First-principles data

formula, functional, shortest bond from adsorbate Ti to surface N [Å], shortest bond from adsorbate Ti to surface Ti [Å], shortest bond from adsorbate N to surface Ti [Å], Ti-Br bond length within the adsorbate [Å], Br-H bond length within the adsorbate [Å], Ti-N bond length within the adsorbate [Å]
Ti(HBr)(NH)* on N/Ti-terminated TiN(100), rev-vdW-DF2, 1.94, 2.83, 2.06, 2.52, 1.60, 1.81